First-principles data

With HSE06, we obtain for a Co_Cu center (next to 8 Al and 3 Ni) in Ni2Cu4Al9 [P-3m1, trigonal] (sublattice concentration 1/12) an average DOS within approximately ±0.4 eV of the Fermi level of 0.161 states/eV per atom.

With TM, we obtain for a neutral Cu-on-Pt antisite (next to 4 Cu and 8 Pt) in Pt3Cu2 [P4/m] (30-atom cell) an average DOS within approximately ±0.4 eV of the Fermi level of 0.952 states/eV per atom.

With r2SCAN+D3(BJ)-ATM, we obtain for a W_Ti center in TiPd2Au4 [C2/m, monoclinic] (sublattice concentration 1/4) a substitution energy E_sub of 2.81 eV.

Calculations on a Nb_V⁰ center (site 2 of 3) in NbVC [P3m1, trigonal] (36-atom supercell, referenced to the pure elements) with HSE06 (remark: doubtful: it includes the strain energy of another functional's geometry) yield a ΔE_f of -0.23 eV.

With HSE06, we obtain for the (100) AgCd2GaSe4 surface [I-42m, tetragonal] (9.0 Å thick) a calculated VBM–CBM gap of 1.84 eV. Measurements on bulk AgCd2GaSe4 (phase not stated) find a band gap of 1.7 eV (293 K, approximate value).

Calculations on the (100) Zr3Al2 surface [P42/mnm, tetragonal] (7.6 Å thick) with PBEsol yield a surface energy of 2.03 J/m2.

Calculations on a Se_S center (site 1 of 2) in Mg5MnS6 [C2/m, monoclinic] (4.17% Se doping) with HSE06 yield a cell parameter a of 6.381 Å, a lattice parameter b of 11.05 Å, a cell length c of 6.381 Å, a mean dopant-site bond length (CN = 6) of 2.666 Å and a ΔV/V (per-atom volumes) of 0.672 %.

Calculations on the (10-10) Hf3RhPd2Al3 surface [P-62m, hexagonal] (6.2 Å thick) with r2SCAN+D3(BJ)-ATM yield a work function φ of 3.80 eV.

Calculations on a neutral Np vacancy in NpS [Pm-3m] (32-atom cell) with N12 yield an average DOS within approximately ±0.4 eV of the Fermi level of 2.311 states/eV per atom, a spin polarization ratio near the Fermi energy of 85.42 %, a net spin magnetic moment per cell of 67.72 μB and a maximum spin magnetic moment on a single atom of 4.239 μB.

With r²SCAN, we obtain for CsRbCdNiF6 [F-43m, cubic] (remark: not the ground state) a CBM effective mass of 1.38 mₑ.

With PET-MAD-S 1.6 (machine-learned potential), we obtain for a neutral N vacancy in TaNbCN [P63mc] (32-atom cell, from the pure elements) a ΔE_f of 2.68 eV.

With r2SCAN+rVV10, we obtain for the (0001) Cu3In2 surface [P-3m1, trigonal] (5.4 Å thick) a calculated VBM–CBM gap of 0.00 eV.

With HSE06, we obtain for the (010) Sc5HfZn6 surface [Cmmm, orthorhombic] (14.0 Å thick) a work function φ of 3.86 eV.

With HSE06, we obtain for the (100) Mn5Al surface [Cmmm, orthorhombic] (3.9 Å thick) a net magnetic moment μ of 3.17 μ_B/atom.

With r2SCAN+rVV10, we obtain for a Zn_Si center (next to 6 Hf and 2 Si) in HfSi2 [C2/c, monoclinic] (sublattice concentration 1/20) a substitution energy E_sub of 0.07 eV.

Calculations on a K_i⁰ center in Rb2K2OBr2 [I4/mmm, tetragonal] (35-atom supercell, referenced to the pure elements) with SevenNet-0 (machine-learned potential) yield a ΔE_f of 0.28 eV.

With BEEF-vdW, we obtain for a Fe_Cu center (14-fold site) in WRuCu2Al6 [C2, monoclinic] (sublattice concentration 1/6) (remark: doubtful: it includes the strain energy of another functional's geometry) a substitution energy E_sub of -0.24 eV.

Calculations on the (10-10) TiCu2 surface [P6/mmm, hexagonal] (3.6 Å thick) with EAM (force field) yield a surface energy of 1.71 J/m2.

Calculations on the (010) BaAu2GeTe4 surface [I222, orthorhombic] (15.9 Å thick) with r²SCAN yield a surface energy of 0.16 J/m2.

Calculations on a Pt_Pd⁰ center in Fe3PtPdNi3 [P4mm, tetragonal] (32 atoms/cell) with r2SCAN+rVV10 yield an average DOS within approximately ±0.4 eV of the Fermi level of 0.714 states/eV per atom, a spin polarization ratio near the Fermi energy of -60.88 %, a net spin magnetic moment per cell of 48.03 μB and a maximum spin magnetic moment on a single atom of 3.247 μB.

Calculations on Ti3WRu4 [R-3m] with r²SCAN yield a cell parameter a of 4.345 Å and a cell length c of 21.31 Å.

With MACE-MPA-0 (machine-learned potential), we obtain for Pb2HfNbO6 [Fm-3m, cubic] an incompressibility of 163 GPa.

Calculations on the (010) AgHgSI surface [P212121, orthorhombic] (7.6 Å thick) with HSE06 yield a calculated direct band gap of 2.859 eV.

Calculations on the (100) Hg2Zn3Se5 surface [Imm2, orthorhombic] (8.2 Å thick) with SCAN+rVV10 yield a VBM depth below vacuum of 5.80 eV.